First-principles data

| compound | space group | system | functional | remark | result |
|---|---|---|---|---|---|
| B20 NiSi | P213 | (001) surface, 4.5 Å film | PW91 | doubtful | D(E) averaged from about 0.2 eV below to about 0.2 eV above E_F 0.404 states/eV per atom |
| Ni2SeTe | P4mm | sheet, 2 layers | r2SCAN | - | D(E) averaged from about 0.2 eV below to about 0.2 eV above E_F 1.040 states/eV per atom |
| Si3C | P3m1 | - | r2SCAN+D4 | - | D(E) averaged from about 0.2 eV below to about 0.2 eV above E_F 0.183 states/eV per atom; ⟨v_F⟩ 4.858 10⁵ m/s |
| Ag2Cu2Al | R3m | (11-20) surface, 5.6 Å film | PBEsol | doubtful | D(E) averaged from about 0.2 eV below to about 0.2 eV above E_F 0.379 states/eV per atom |
| ordered TiSi0.5Ge0.5 | C2/m | (0 1 0) facet, 7.3 Å thick film | PBEsol | - | D(E) averaged from about 0.2 eV below to about 0.2 eV above E_F 0.889 states/eV per atom |
| Co4Pd3 | - | (100) film, about 10 Å thick ({211} on the underlying cubic axes) | r2SCAN+rVV10 | - | D(E) averaged from about 0.2 eV below to about 0.2 eV above E_F 0.819 states/eV per atom; spin polarization P close to the Fermi level -68.88 %; maximum local spin moment 2.150 μ_B |
| AgAl | R-3m | (10-10) surface, 4.2 Å film | PBEsol | - | D(E) averaged from about 0.2 eV below to about 0.2 eV above E_F 0.404 states/eV per atom |
| FePdV2 | P4/mmm | - | PBEsol | - | D(E) averaged from about 0.2 eV below to about 0.2 eV above E_F 1.054 states/eV per atom; ⟨v_F⟩ 2.550 10⁵ m/s |
| Ag2Sc | I4/mmm | (1 1 0) facet, 7.6 Å thick film | r2SCAN | - | D(E) averaged from about 0.2 eV below to about 0.2 eV above E_F 0.754 states/eV per atom |
| Ce2O2Te | I4/mmm | (1 0 1) facet, 3.9 Å thick film | PBE | doubtful | D(E) averaged from about 0.2 eV below to about 0.2 eV above E_F 3.527 states/eV per atom |
| Al2NiRu | P4/mmm | (1 1 0) facet, 6.3 Å thick film | PBEsol | - | D(E) averaged from about 0.2 eV below to about 0.2 eV above E_F 0.503 states/eV per atom |
| NbSTe | R3m | 2D sheet, 3-layer slab | LDA | - | D(E) averaged from about 0.2 eV below to about 0.2 eV above E_F 0.855 states/eV per atom |